formula	space group	system	experiment	theory	remark	CBM effective mass [mₑ]
ordered In₀.₅Al₀.₅Sb	P4̄m2	-	-	DFT-r2SCAN	-	0.06
T2-MgAl₂C₂	P3̄m1	-	-	PBE+D3(BJ)	-	0.36
ZrSiC₂	P3m1	+2.4% strain along the [112̄0] axis, no transverse cell relaxation	-	DFT-r2SCAN	doubtful	0.30
cubic K3Sb	Fm-3m	-	-	DFT-PBEsol	-	0.12
BeZnS₂	P4̄m2	-	-	DFT-r2SCAN	-	0.41
K2PtCl6-type rubidium hexachlorotitanate(IV)	-	-	-	DFT-PBEsol	doubtful	2.23
NaNCO	R3m	+1% biaxial strain in the (0001) plane	-	DFT-PBEsol	-	0.66
ordered Sc₀.₅In₀.₅N	P4̄m2	-	-	WC	-	0.27
AlBN₂	R3m	-	-	DFT (LDA)	-	0.40
LiNCO	R3m	-	-	DFT (LDA)	-	0.66
cuprite dicopper oxide	-	biaxial ε∥ = +0.5%, (001) plane	unstrained Cu2O (Pn-3m): electron mass 0.96 m_e	RPBE	-	0.95
hexagonal Li3P	P63/mmc	-	-	DFT-PBE	-	0.30
ZnSiN₂ (zinc silicon nitride)	P3m1	under an applied pressure of 4.5 GPa	-	DFT-PBEsol	-	0.25
cubic strontium difluoride	Fm3̄m	under an applied pressure of 15 GPa	-	DFT-PBEsol	-	0.51
wurtzite MgSe	P63mc	+2% biaxial strain in the (0001) plane	-	GLLB-SC	-	0.24
ordered Mg₀.₅Zn₀.₅Se	P3m1	biaxial ε∥ = -1%, (0001) plane	-	PBEsol+D3	-	0.13